Simulation summary

1. InAlSe2 in C2/m: r²SCAN ⟨dNN⟩ (Se site, 2-fold coordination) 2.386 Å